{"compound": "the aqueous cleavage of the Si-N bond of Si(NH2)2F-NHSiH3 (a cluster model of silicon nitride) by H3PO4", "system": "4 further explicit waters, etchant at 1 mol/L, associative path", "method": "ωB97M-V/SMD//B3LYP-D4", "remark": "this method missed its lab check", "electronic energy change from the isolated reactants to the product complex [kJ mol⁻¹]": -170.7}
{"compound": "the aqueous cleavage of the Si-Si bond of SiH3-SiH3 (a cluster model of silicon) by F⁻ with NH4⁺", "system": "3 further explicit waters, etchant at 1 mol/L, its parts already together, associative path", "method": "ωB97M-V/SMD//B3LYP-D4", "remark": "this method missed its lab check", "electronic energy change from the isolated reactants to the product complex [kJ mol⁻¹]": -93.3}
{"compound": "reaction of Si(OSiH3)(OH)F–OSiH3 (model compound for SiO2) with HF and the H3O⁺ ion that cleaves the Si–O linkage in water", "system": "associative mechanism, 3 additional explicit waters, preformed etchant complex at 1 mol/L", "method": "ωB97M-V/SMD//B3LYP-D4", "remark": "this method missed its lab check", "electronic energy change from the isolated reactants to the product complex [kJ mol⁻¹]": -49.2}
{"compound": "breaking of the Si-N bond by OH⁻(aq) in SiN_x modeled as the cluster Si(NH2)2F-NHSiH3", "system": "associative pathway, 4 additional explicit waters, etchant concentration 1 mol/L", "method": "ωB97M-V/SMD//B3LYP-D4", "remark": "this method missed its lab check", "electronic energy change from the isolated reactants to the product complex [kJ mol⁻¹]": -105.9}
{"compound": "aqueous Ge(OH)3-SiH3 + F⁻ reaction (Ge–Si cleavage, SiGe cluster model)", "system": "associative pathway, 3 additional explicit waters, etchant concentration 1 mol/L", "method": "ωB97M-V/SMD//B3LYP-D4", "remark": "this method missed its lab check", "electronic energy change from the isolated reactants to the product complex [kJ mol⁻¹]": -76.0}
{"compound": "Ge wet-etch step modeled by Ge-Ge cleavage of the Ge(GeH3)(OH)2-GeH3 cluster with H3PO4 in water", "system": "associative pathway, 3 additional explicit waters, etchant concentration 1 mol/L", "method": "ωB97M-V/SMD//B3LYP-D4", "remark": "this method missed its lab check", "electronic energy change from the isolated reactants to the product complex [kJ mol⁻¹]": -65.2}
{"compound": "aqueous cleavage of the Si-N bond of Si(SiH3)(NH2)2-NHSiH3 (a cluster model of silicon-rich nitride) by H3PO4", "system": "associative pathway, 3 additional explicit waters, etchant concentration 1 mol/L", "method": "ωB97M-V/SMD//B3LYP-D4", "remark": "this method missed its lab check", "electronic energy change from the isolated reactants to the product complex [kJ mol⁻¹]": -104.7}
{"compound": "the aqueous cleavage of the Si-O bond of SiF2-O in the ring SiF2O(SiH2O) (a cluster model of strained SiO2) by HF", "system": "3 further explicit waters, etchant at 1 mol/L, associative path", "method": "ωB97M-V/SMD//B3LYP-D4", "remark": "this method missed its lab check", "electronic energy change from the isolated reactants to the product complex [kJ mol⁻¹]": -162.9}